Calculated properties

According to r2SCAN, the H-N pair (H_i–N_i) in monoclinic hafnium(IV) oxide (charge +2, C1 symmetry, atom: the defect's H, with 1 N and 2 Hf as neighbours) (remark: the structure may be metastable in r2SCAN) has a largest eigenvalue of the on-site force-constant matrix (all other atoms held fixed) of 36.4 eV/Å², a second-largest eigenvalue of the single-atom Hessian (all other atoms frozen) of 6.77 eV/Å², an on-site IFC (softest axis, other atoms fixed) of 5.98 eV/Å² and a H − D isotopic difference in harmonic zero-point vibrational energy (ZPVE) of 101 meV.
At the r2SCAN level, the C-P pair (C_Si–P_Si) in low quartz (silicon(IV) oxide) (charge +1, C1 symmetry, atom: the defect's C, with 3 O as neighbours) shows a largest eigenvalue of the on-site force-constant matrix (all other atoms held fixed) of 76.6 eV/Å², a second-largest eigenvalue of the single-atom Hessian (all other atoms frozen) of 72.5 eV/Å² and an on-site IFC (softest axis, other atoms fixed) of 17.4 eV/Å².
According to r2SCAN, interstitial H next to interstitial O in diamond cubic Si (space group Fd-3m) (charge +1, Cs symmetry, atom: the defect's H, with 2 Si as neighbours) has a largest eigenvalue of the on-site force-constant matrix (all other atoms held fixed) of 13.9 eV/Å², a second-largest eigenvalue of the single-atom Hessian (all other atoms frozen) of 4.12 eV/Å², an on-site IFC (softest axis, other atoms fixed) of 0.71 eV/Å² and a H − D isotopic difference in harmonic zero-point vibrational energy (ZPVE) of 61 meV.
According to r2SCAN, a P-for-N substitution (P_N) in alpha-gallium mononitride (charge 0, C3v symmetry, atom: the defect's P, with 4 Ga as neighbours) has a largest eigenvalue of the on-site force-constant matrix (all other atoms held fixed) of 22.5 eV/Å², a second-largest eigenvalue of the single-atom Hessian (all other atoms frozen) of 21.9 eV/Å² and an on-site IFC (softest axis, other atoms fixed) of 21.8 eV/Å².